First-principles data

## amorphous In-Ga-Zn oxide (In:Ga:Zn = 2:3:1), O atom (bonded to 3 Ga and 1 Zn at 1.91 to 2.11 Å), defect-free, quenched sample 1
DFT (r2SCAN) results
remark: such values missed their lab check; a learned potential made the glass
quadrupole coupling C_Q of ¹⁷O: 2.38 MHz
field-gradient asymmetry η: 0.80

## water attack on cluster-modeled Sc₂O₃ (Sc(OH)F(H₂O)-OSc(OH)₂(H₂O)) with Sc-O bond rupture in aqueous solution, microsolvated by 3 additional waters, hydrolysis in pure water
ωB97M-V/SMD//B3LYP-D4 results
remark: this method missed its lab check; the metal has fewer neighbors than in many solids, so may react far more easily than its film; the metal may hold too few waters; ωB97M-V's barriers on metals are below measured ones; forms with a further bridge, which can be much lower, were left out
Gibbs energy barrier at 25 °C (largest rise from the reactants or any minimum reached first): 47.5 kJ/mol
log10 of the Eyring rate per bond in s⁻¹ (25 °C, in pure water): 4.5

## Al(CH₃)BrCl on the Al/Sc-terminated (111) surface of Al₃Sc
r2SCAN+rVV10//rev-vdW-DF2 results
remark: the same calculation in rev-vdW-DF2 missed its lab check on binding energies; some starts fell apart, so it may be short-lived
harmonic free energy of adsorption at 10 Pa (200 °C): -0.60 eV
harmonic free energy of adsorption at 10 Pa (300 °C): -0.34 eV
harmonic free energy of adsorption at 10 Pa (400 °C): -0.08 eV

## the gas-phase reaction cyclo[C(CH3)CH2CH2CH2CH2CH] → cyclo[C(CH3)CHCH2CH2CH2CH] + H
CCSD(T)//PBE0-D3(BJ) results
remark: not checked against measurements
reaction enthalpy at 298 K: 357.3 kJ/mol

## reaction SiI₂(a) → SiI(a) + I(a) on PtSi(011), Si termination, b < a < c axis convention
optB88-vdW//rev-vdW-DF2 results
remark: the same calculation in rev-vdW-DF2 missed its lab check
activation barrier from the adsorbed reactant: 0.07 eV
energy of the transition state relative to the gas-phase reactant: -2.25 eV

## the reaction Ti(CH3)Cl3* → Ti(CH2)Cl3* + H* on N/Ti-terminated TiN(100)
optB88-vdW//rev-vdW-DF2 results
remark: the same calculation in rev-vdW-DF2 missed its lab check
activation barrier from the adsorbed reactant: 1.44 eV
energy of the transition state relative to the gas-phase reactant: -2.15 eV

## zinc-blende Ge₀.₅Si₀.₅, Zn incorporated on the Ge sublattice
hybrid DFT (HSE06) results
remark: a further charge may be stable
highest stable charge: 0.00 e
lowest stable charge: -2 e

## gas-phase reaction Ni(CH2CHCH2)Cp → NiHCp + CH2CCH2
ωB97M-V//PBE0-D3(BJ) results
remark: not checked against measurements; unsure, as CCSD(T) disagrees
reaction enthalpy at 298 K: 244.8 kJ/mol